Simulation summary

With PET-OMat-S (machine-learned potential), we obtain for Mn2Mg5Ga (Pbam) a ΔH<sub>f</sub> of 0.10 eV atom⁻¹.
Calculations on Cu<sub>5</sub>Nb<sub>3</sub>Ti<sub>2</sub> (P4/mmm) with vdW-DF3-opt1 yield a ΔH<sub>f</sub> of 0.01 eV atom⁻¹.
Calculations on LiNaS<sub>4</sub>SbSc (P2/m) with HSE06 yield a ΔH<sub>f</sub> of -1.30 eV atom⁻¹.
Calculations on Au<sub>4</sub>LiMnZn<sub>2</sub> (P4/mmm) with r²SCAN (remark: not the ground state) yield a ΔH<sub>f</sub> of -0.37 eV atom⁻¹.
With HSE06, we obtain for Rb2CaMgSb2 (Ima2) a ΔH<sub>f</sub> of -0.78 eV atom⁻¹.
Calculations on C<sub>20</sub>H<sub>8</sub>Se<sub>2</sub> (P2<sub>1</sub>/c) with r2SCAN+D3(BJ)-ATM yield a ΔH<sub>f</sub> of 0.03 eV atom⁻¹.
With HSE06, we obtain for Mo<sub>2</sub>Si<sub>4</sub>TaTi (Pmm2) (remark: doubtful: it includes the strain energy of another functional's geometry) a ΔH<sub>f</sub> of -0.34 eV atom⁻¹.
Calculations on SnZr (Cmcm) with PBEsol yield a ΔH<sub>f</sub> of -0.54 eV atom⁻¹.
With r²SCAN, we obtain for AuNi<sub>2</sub>Zn (P4/mmm) a ΔH<sub>f</sub> of -0.09 eV atom⁻¹.
With LDA, we obtain for MgZn7O8 (Cm) (remark: doubtful: it includes the strain energy of another functional's geometry) a ΔH<sub>f</sub> of -1.78 eV atom⁻¹.
With PET-OMat-S (machine-learned potential), we obtain for Cu<sub>2</sub>NbNi<sub>2</sub>Ti (P-3m1) a ΔH<sub>f</sub> of -0.16 eV atom⁻¹.
With optB88-vdW, we obtain for La<sub>4</sub>P<sub>2</sub>SbTe (P2/m) (remark: doubtful: it includes the strain energy of another functional's geometry) a ΔH<sub>f</sub> of -1.62 eV atom⁻¹.